Co2NiIr2Al5 (No. 1) (P1 order) was studied in r2SCAN (remark: doubtful: the cells may be in different spin or electronic states, so their differences needn't come from the stated change), where its ΔE vs. Cm order equals 17.08 meV/atom. Cr3Mo3Si2 (No. 148) was studied in BLYP, where its density of electronic states g(E) within roughly 0.4 eV on either side of the Fermi level equals 0.693 states/eV per atom. Within HSE06, sillenite Bi12ZrO20 is found to have a ΔEf of -1.36 eV atom⁻¹. Within PBEsol+DMFT, Nd2Co2Al (Immm) (at 5 GPa) (remark: 4f levels left out) is found to have a calculated band-gap energy of 0.00 eV. Within PBEsol, Pt2Pd3Ni3 (Pmmm) is found to have an isotropic aggregate VP of 4.953 km/s, a transverse wave speed cT in a polycrystalline solid of 2.473 km/s and a Debye temperature from elastic constants of 349.3 K. Nb3CrC3 (No. 160) was studied in r2SCAN, where its density of electronic states g(E) within roughly 0.2 eV on either side of the Fermi level equals 0.273 states/eV per atom. SrPdGa (No. 189) was studied in PBEsol, where its ΔEf equals -0.60 eV atom⁻¹. RePd5Sn (No. 123) was studied in PET-OMat-S (machine-learned potential), where its K0 equals 152 GPa. Within TM, Sn3Se4Te2 (P3m1) (on the lattice of Mo3Se4Te2) is found to have a density of electronic states g(E) within roughly 0.2 eV on either side of the Fermi level of 0.556 states/eV per atom. Sr3GeO (Pnma) was studied in evGW0@r2SCAN (remark: doubtful: the k-mesh, or the interpolation on it, may be too coarse), where its calculated lowest direct bandgap equals 0.826 eV. FePdSe4 (No. 12) (spins up-up-down) was studied in LDA, where its magnetic moment equals 0.06 μ_B/atom. Within PBEsol, NaBa2Fe2N3 (No. 15) is found to have a ΔEf of -0.52 eV atom⁻¹. Within optPBE-vdW, SiMnSe4 (No. 12) is found to have a magnetic moment of 0.47 μ_B/atom. FeIr3 (No. 221) was studied in MS2 (remark: doubtful: the cell isn't fully relaxed), where its volume per atom equals 13.1 Å³/atom. Within GW (G0W0 from PBE), CO2 (No. 136) (at 2 GPa) is found to have a calculated band-gap energy of 10.22 eV. ScMnGe (No. 62) was studied in HISS (remark: not the ground state), where its density of electronic states g(E) within roughly 0.4 eV on either side of the Fermi level equals 0.317 states/eV per atom, its spin polarization near the Fermi level equals -76.22 %, its largest atomic spin magnetic moment equals 4.298 Bohr magnetons and its energy relative to the P-62m phase equals -0.01 meV/atom. KAlSe2 (No. 140) (-2.4% biaxial strain in the (001) plane) was studied in HSE06, where its ε⊥ (normal to the (001) plane) equals 0.492 %. Within r2SCAN, W2MoSiC4 (P3m1) (P3m1 order with 30% unlike pairs) is found to have a density of electronic states g(E) within roughly 0.4 eV on either side of the Fermi level of 0.492 states/eV per atom and a ΔE relative to the P3m1 ordered structure (20% unlike pairs) of 3.165 meV/atom. NaCuZrTe3 (No. 63) was studied in r2SCAN, where its density of electronic states g(E) within roughly 0.4 eV on either side of the Fermi level equals 0.146 states/eV per atom. Within LAK, hcp Ru (-1.5% uniaxial strain along [11-20]) is found to have a density of electronic states g(E) within roughly 0.2 eV on either side of the Fermi level of 0.826 states/eV per atom, a Fermi-surface average of vF of 6.435 10⁵ m/s, an E(ε) − E(0) of 4.757 meV/atom and an axial stress under uniaxial loading (tensile positive) of -7.437 GPa. In4AlP3As2 (No. 119) (on the lattice of In4AlP3Sb2) was studied in MACE-MPA-0 (machine-learned potential), where its GH equals 26.34 GPa, its Young's modulus (Voigt–Reuss–Hill average) equals 65.63 GPa, its C11 equals 83.35 GPa, its C12 equals 14.91 GPa, its C13 equals 30.82 GPa and its C33 equals 67.77 GPa. CaLaPt2Ni6B2 (No. 191) (+1% biaxial strain in the (0001) plane) was studied in r2SCAN, where its a-axis lattice constant equals 5.208 Å, its lattice parameter c equals 6.985 Å, its mass density equals 9.544 g/cm^3, its average nearest-neighbor distance equals 2.271 Å, its shortest La–X distance (X in the first shell) equals 3.007 Å and its first-shell La bond distance (max.) equals 3.007 Å. HfTa2Pt2S10 (No. 12) was studied in rev-vdW-DF2, where its density of electronic states g(E) within roughly 0.4 eV on either side of the Fermi level equals 0.289 states/eV per atom. Within r2SCAN+SOC, Zr3Pt2NiGe3 (No. 156) is found to have a volume per atom of 18.7 Å³/atom.